At the RPBE level, PtPdSi2 [Pmn2_1, #31] (remark: doubtful: it includes the strain energy of another functional's geometry) shows an E_form of -0.54 eV per atom.
According to PW91, HfTlAlBi2 [P-4m2, #115] has a density of electronic states g(E) within roughly 0.4 eV on either side of the Fermi level of 0.634 states/eV per atom.
According to DFT-PBEsol, CdZn2SSe2(11-20) [P3m1, #156] (4.0 Å film) has an ionization potential of 5.85 eV.
At the PBE+rVV10L level, a nanosheet of WMoS3Se [Cm, #8] (1 layer) (remark: doubtful) shows an EA of 4.18 eV.
According to DFT-PBEsol, PbSnOF2(100) [Pmmn, #59] (15.9 Å film) has an avg. NN distance r_NN of 2.244 angstrom, a film thickness measured between the outermost atomic centers of 15.33 angstrom and a minimum interatomic distance of 2.093 angstrom.
According to DFT-PBE, ordered Ge0.5Si0.5O2(001) [P2_1, #4] (14.3 Å film) has a surface energy per unit area of 1.46 J/m^2.
At the DFT (r2SCAN) level, a neutral Si-on-Pt antisite in PtPdSi [F-43m] (24-atom cell) shows an average nearest-neighbor outward relaxation at the defect site of 0.033 angstrom and a maximum change in position of a host atom of 0.037 angstrom.
At the r2SCAN+rVV10 level, Mn6ZnGaN2 [Fm-3m, #225] shows a density of electronic states g(E) within roughly 0.4 eV on either side of the Fermi level of 0.747 states/eV per atom, a DOS spin polarization near E_F of -21.24 % and a largest atomic spin magnetic moment of 2.850 μB.
According to DFT-PBEsol, a thin film exposing the (001) face of CsCl (caesium chloride) (about 14 Å thick, with Rb for the outermost Cs) has an ionization potential of 6.04 eV.
According to optB88-vdW, a Pb_Ga center in ordered Ga0.5Al0.5 [Aem2, #39] (1 in 16) (remark: doubtful: it includes the strain energy of another functional's geometry) has a substitution energy E_sub of 0.91 eV.
At the CHGNet 0.3.0 (machine-learned potential) level, the (100) surface of PtGe2 (platinum digermanide) [Pnnm, #58] (11.7 Å film) shows a surface energy per unit area of 0.81 J/m^2.
When AlN (wurtzite, P63mc) is measured, the electron affinity is 1.9 eV (298 K). At the HSE06@PBE level, the (10-10) surface of wurtzite AlN [P63mc] (8.1 Å film) shows an EA of 2.77 eV.